crystal, space group, functional, N_v at 300 K [cm⁻³], energy separation to the next valence band of the same spin [eV], energy separation between the spin-up and spin-down valence-band maxima [eV]
Cl8 Cr1 Na2 Tl1, "P2/m, #10", r2SCAN+U+rVV10, 4.3e+20, 0.18, 0.31
K4 Np3 S8 Y1, "R-3m, #166", r2SCAN+rVV10, 7e+19, 0.00, 2.21
Cu1 Mn4 O8, "C2/m, #12", r2SCAN+U, 6e+19, 0.36, 0.69
Co1 Hg2 K1 O4, "I222, #23", r2SCAN+U, 7.3e+19, 0.51, 0.11
C26H20Eu2N4O18, "P-1, #2", r2SCAN+rVV10, 9.8e+20, 0.00, 0.17
In3 Mg2 S8 Ti1, "R-3m, #166", DFT-r2SCAN, 5.4e+20, 1.32, 1.30
Br8 K2 Pb1 U1, "P2/m, #10", r2SCAN+U, 4.8e+19, 0.22, 0.06
Cr2 Ge1 O8 Sn1, "C2/m, #12", r2SCAN+U, 3.1e+19, 0.37, 0.52